Simulation summary

SrCaCu(PO4)2(01-1) surface (space group P-1, #2), O-terminated, with O and CuO2 beneath
functional: r2SCAN meta-GGA
moment within spheres of topmost atoms (Cu): 0.63 μB

cubic inverse Heusler Mn2RhGa(110) surface, Mn2RhGa-terminated, with Mn2RhGa beneath
functional: r2SCAN meta-GGA
moment within spheres of topmost atoms (Mn): 4.03 μB

CuMn(PO4)2(10-1) surface (space group P21/m, #11), terminated by 2 O, with O beneath
functional: r2SCAN meta-GGA
moment within spheres of topmost atoms (Mn): 2.43 μB
moment within spheres of topmost atoms (Cu): 0.68 μB

CaVO3 (calcium vanadium oxide) (space group C2/m, #12), (021) slab, terminated by 2 O, with O beneath
functional: r2SCAN meta-GGA
moment within spheres of topmost atoms (V): 0.51 μB

B1 CrN(111) surface, terminated by half a layer of N, with Cr beneath
functional: r2SCAN meta-GGA
moment within spheres of topmost atoms (Cr): 1.99 μB

CuZn3O(PO4)2(110) surface (space group C2/m, #12), O-terminated, with O beneath
functional: r2SCAN meta-GGA
moment within spheres of topmost atoms (Cu): 0.67 μB

CaNb(PO4)2(11-1) surface (space group C2/m, #12), terminated by half a layer of CaO2, with O beneath
functional: r2SCAN meta-GGA
moment within spheres of topmost atoms (Nb): 0.00 μB

Heusler Ni2MnGe(111) surface (space group Fm-3m, #225), terminated by half a layer of Mn, with Ni beneath
functional: r2SCAN meta-GGA
moment within spheres of topmost atoms (Mn): 4.01 μB
moment within spheres of topmost atoms (Ni): 0.34 μB